DFT results

InSnF$_3$ in Cmc2$_1$ by r2SCAN+rVV10 -> E$_{form}$ -2.16 eV atom⁻¹
BaRh$_{0.5}$Ir$_{0.5}$In$_2$ in Cmcm, random solid solution by r²SCAN -> E$_{form}$ -0.55 eV atom⁻¹
BaSrTa2O7 in Immm by r²SCAN -> E$_{form}$ -3.33 eV atom⁻¹
Ra(AsF$_6$)$_2$ in P1 by r2SCAN+rVV10 -> E$_{form}$ -2.76 eV atom⁻¹
Ca3GeO0.75N0.25 in Pm-3m, random alloy by r²SCAN -> E$_{form}$ -1.54 eV atom⁻¹
AgPdS$_4$ in C2/m by r2SCAN+rVV10 -> E$_{form}$ -0.09 eV atom⁻¹
PbGa$_2$PaBr$_8$ in P2/m by r2SCAN+rVV10 -> E$_{form}$ -1.09 eV atom⁻¹
Na$_2$Se$_3$ in Pnma by r²SCAN -> E$_{form}$ -0.81 eV atom⁻¹